[PBE+D3(BJ)] HfSnSe2Te2 (space group Pm, monoclinic), two-dimensional crystal, layer count 1: mean distance to the closest neighbouring atom = 2.744 Å, thickness excluding van der Waals radii = 3.421 Å, a-axis length = 3.818 Å, b-axis length = 6.960 Å
[PBE+D3(BJ)] SnMoS2Se2 (space group Cm, monoclinic), two-dimensional crystal, layer count 2: mean distance to the closest neighbouring atom = 2.494 Å, thickness excluding van der Waals radii = 9.174 Å, mean layer spacing = 5.795 Å